DFT results

1. ScRh3B4 (space group P63/m), Y substituting for Sc, 1 in 4: HSE06 energy of substitution 0.86 eV
2. zinc metagermanate ilmenite, Cr_Ge, 1 in 8: mBEEF (remark: doubtful: it includes the strain energy of another functional's geometry) energy of substitution -0.14 eV
3. 1:2 ordered perovskite barium calcium tantalate, Nb_Ta, 1 in 6: HSE06 energy of substitution 0.70 eV
4. Ta₃Si (space group P1, triclinic), Sc_Ta (4-fold site), 1 in 24: r²SCAN energy of substitution 0.09 eV
5. VWSn (space group I4/mmm), Ta substituting for V, 1 in 10: r²SCAN+D3(BJ)-ATM energy of substitution 0.34 eV
6. ruthenium diboride (space group Pmmn, orthorhombic), Nb_Ru, 1 in 8: r²SCAN+SOC energy of substitution -0.32 eV
7. Ba2Au3Zn4Sn (space group C222), Ag substituting for Zn (site 2 of 3), 1 in 12: rev-vdW-DF2 (remark: doubtful: it includes the strain energy of another functional's geometry) energy of substitution 0.35 eV
8. plutonium trihydride (space group P6₃/mmc, hexagonal), Y_Pu, 1 in 6: PBEsol (remark: not the ground state) energy of substitution -0.95 eV
9. Ca₂PtGe₃ (space group P6/mmm, hexagonal), La_Ca (next to 8 Ge and 4 Pt), 1 in 8: PET-OMAD-S (machine-learned potential) energy of substitution -0.76 eV
10. KHgTlTe (space group F4̄3m, cubic), Bi_Te, 1 in 8: HSE06 (remark: doubtful: it includes the strain energy of another functional's geometry) energy of substitution 1.82 eV
11. HfNb₄MoN₆ (space group R3, rhombohedral), C_N (site 1 of 2), 1 in 24: r²SCAN energy of substitution 1.26 eV
12. Mo3Ni2N (space group P4132), S substituting for N, 1 in 4: PBEsol energy of substitution 2.70 eV
13. BiRhF₆ (space group R3̄, rhombohedral), Si_Bi, 1 in 4: r²SCAN+D3(BJ) energy of substitution -1.76 eV
14. TaPd2 (space group Immm), As substituting for Pd, 1 in 18: HSE06 energy of substitution 0.51 eV
15. TaNi₄Cu (space group F4̄3m, cubic), Pd_Ni, 1 in 16: PBEsol energy of substitution 0.52 eV
16. Sc2In3AlN6 (space group P2/m), Ge substituting for In (site 1 of 2), 1 in 6: SevenNet-l3i5+D3(BJ) (machine-learned potential) energy of substitution 0.19 eV